Simulation summary

We ran r2SCAN+rVV10 on K$_{2}$NaLuP$_{2}$ (space group #72) and found that its formation energy is -0.88 eV/atom. We ran r²SCAN on Al$_{2}$Cr$_{4}$Se$_{9}$ (space group #165) and found that its formation energy is -0.85 eV/atom. We ran r2SCAN+rVV10 on Sr$_{4}$YS$_{5}$ (space group #87) and found that its formation energy is -2.42 eV/atom. When Nb$_{5}$Ir$_{4}$Zn (space group #123) is calculated with r²SCAN, the formation energy is -0.48 eV/atom. We ran r2SCAN+rVV10 on AgBiSe2 (space group P-3m1) and found that its formation energy is -0.30 eV/atom. We ran r²SCAN on LiOsO4 (space group P2/c) and found that its formation energy is -1.37 eV/atom. We ran r2SCAN+rVV10 on CsCaInCl6 (space group P312) and found that its formation energy is -2.12 eV/atom. When Ti$_{2}$CrRh$_{9}$ (space group #123) is calculated with r²SCAN, the formation energy is -0.49 eV/atom. We ran r²SCAN on CaNiZn (space group C2/m) and found that its formation energy is -0.23 eV/atom. When Hf6RuTe2 (space group P-62m) is calculated with r²SCAN, the formation energy is -0.51 eV/atom. We ran r2SCAN+rVV10 on Na$_{2}$Zr(OH)$_{6}$ (space group #147) and found that its formation energy is -1.79 eV/atom. When CsGeI2Br (space group Cm) is calculated with r2SCAN+rVV10, the formation energy is -1.03 eV/atom. We ran r²SCAN on CuZn (space group #62) and found that its formation energy is -0.10 eV/atom. In experiments on CuZn (β′, Pm-3m), the formation enthalpy is -23.45 kJ/mol, or -0.1215 eV/atom (298 K). When Sc$_{2}$Co$_{3}$Si$_{4}$ (space group #64) is calculated with r²SCAN, the formation energy is -0.68 eV/atom. We ran r²SCAN on YFe$_{2}$GeP (space group #107) and found that its formation energy is -0.65 eV/atom. We ran r²SCAN on TiNb$_{5}$Sn$_{2}$ (space group #115) and found that its formation energy is -0.24 eV/atom. We ran r²SCAN on Y$_{3}$CoGa$_{3}$Sn$_{2}$ (space group #189) and found that its formation energy is -0.62 eV/atom. When SrPt$_{2}$InSn (space group #129) is calculated with r²SCAN, the formation energy is -0.84 eV/atom. We ran r²SCAN on Sc$_{3}$MgIr$_{8}$ (space group #156) and found that its formation energy is -0.73 eV/atom. We ran r²SCAN on MoAlSi (space group #153) and found that its formation energy is -0.41 eV/atom. We ran r2SCAN+rVV10 on C$_{8}$H$_{6}$N$_{6}$NiZn (space group #15) and found that its formation energy is 0.08 eV/atom. We ran r²SCAN on Ba2In3Ga4Ge (space group P-4m2) and found that its formation energy is -0.45 eV/atom. When Li$_{5}$InO$_{4}$ (space group #10) is calculated with r²SCAN, the formation energy is -1.97 eV/atom. We ran r2SCAN+rVV10 on Cs$_{2}$TlGe$_{2}$I$_{7}$ (space group #12) and found that its formation energy is -0.85 eV/atom.